HCOO adsorbed on the (211) face of rhodium with an existing adlayer of 1.7 acac/nm², 1.78 nm² cell, acac: acetylacetonate by rev-vdW-DF2 -> shortest bond from adsorbate O to surface Rh 2.07 Å, O-C bond length within the adsorbate 1.27 Å, C-H bond length within the adsorbate 1.11 Å